transition-state theory on ωB97M-V//r2SCAN+rVV10 gives the reaction F* + HfCp(NMe2)3 → NMe2* + Hf(C5H5)F(NMe2)2 (HfCp(NMe2)3 = (cyclopentadienyl)tris(dimethylamido)hafnium) on a-HfO2 (F coverage: 6.7 nm⁻²) (A = 1.19 nm², P = 10 Pa) (remark: r2SCAN+rVV10 missed its lab check on sticking probabilities; one patch of a glass that a learned potential made; the saddle may be that of another motion; the slab has a lower form) a log₁₀ of the net reaction rate per surface site (s⁻¹) at 150 °C, side reactions ignored of -3.1, a log₁₀ of the net reaction rate per surface site (s⁻¹) at 250 °C, side reactions ignored of 1.9, a log₁₀ of the net reaction rate per surface site (s⁻¹) at 350 °C, side reactions ignored of 4.0 and a log₁₀ of the net reaction rate per surface site (s⁻¹) at 450 °C, side reactions ignored of 3.9. transition-state theory on rev-vdW-DF2//r2SCAN+rVV10 predicts that the reaction MoCp2H2 → C10H11Mo* + H* (by C-H scission; MoCp2H2 = bis(cyclopentadienyl)dihydridomolybdenum) at a full inhibitor layer of butanethiol (bound by BuSH → C4H9S* + ½ H2; 6.1 per nm²), less one molecule per cell, on clean W(110) surface (A = 1.48 nm², P = 10 Pa) (remark: not checked against measurements; an unconfirmed saddle; assumes that the H is carried off; the inhibitors move aside, over an unknown barrier; the reference layer relaxed to a lower form; with estimated vibrations) has a log₁₀ of the net reaction rate per surface site (s⁻¹) at 150 °C, side reactions ignored of -8.8, a log₁₀ of the net reaction rate per surface site (s⁻¹) at 250 °C, side reactions ignored of -7.3 and a log₁₀ of the net reaction rate per surface site (s⁻¹) at 350 °C, side reactions ignored of -6.2. transition-state theory on rev-vdW-DF2//r2SCAN+rVV10 predicts that the reaction [C4H9S]* + LaCp3 → C5H5* + [C4H9S]La(C5H5)2 (LaCp3 = tris(cyclopentadienyl)lanthanum) at a full inhibitor layer of butanethiol (bound by BuSH → C4H9S* + ½ H2; 5.6 per nm²) on clean TiN(100) surface (A = 1.78 nm², P = 10 Pa) (remark: not checked against measurements; an inhibitor lifts off the surface, over an unknown barrier; from a constrained structure, not a true saddle; the final products' energy is unknown; the reference layer relaxed to a lower form; with estimated vibrations) has a log₁₀ of the net reaction rate per surface site (s⁻¹) at 150 °C, side reactions ignored of -51.8, a log₁₀ of the net reaction rate per surface site (s⁻¹) at 250 °C, side reactions ignored of -42.1 and a log₁₀ of the net reaction rate per surface site (s⁻¹) at 350 °C, side reactions ignored of -35.5. transition-state theory on rev-vdW-DF2//r2SCAN+rVV10 predicts that the reaction Ru(tmm)(CO)3 → Ru(tmm)(CO)2* + CO (Ru(tmm)(CO)3 = tricarbonyl(trimethylenemethane)ruthenium) at a full inhibitor layer of (dimethylamino)trimethylsilane (bound by SiMe3(NMe2) + H* → SiC3H9* + C2H7N; 2.5 per nm²) on α-cristobalite SiO2(101) surface with a single-silanol density of 4.9 nm⁻² (A = 1.63 nm², P = 10 Pa) (remark: not checked against measurements; with estimated vibrations) has a log₁₀ of the net reaction rate per surface site (s⁻¹) at 150 °C, side reactions ignored of -28.7, a log₁₀ of the net reaction rate per surface site (s⁻¹) at 250 °C, side reactions ignored of -23.2 and a log₁₀ of the net reaction rate per surface site (s⁻¹) at 350 °C, side reactions ignored of -19.5.